Simulation summary

Formula & Symmetry & Functional & Bulk modulus B [GPa] \\
\hline
CaCoIr₃Sb₁₀Sn₂ & P1 & DFT-r2SCAN & 100 \\
BaMo₂Na₂O₈ & C2/c & DFT-r2SCAN & 41 \\
Pd2Te & Pnma & DFT-r2SCAN & 111 \\
Be₅PoTe₄ & R3m & r²SCAN+rVV10 & 59 \\
Sr18NiTi6Si2O36 & Fmmm & DFT-r2SCAN & 135 \\
BaAgCuGeTe4 & P31 & DFT-r2SCAN & 35 \\
Ba2Sn4Te5S & P-3m1 & r²SCAN+rVV10 & 43 \\
Mo₂Ta₉Tc₉ & Pmmm & DFT-r2SCAN & 272 \\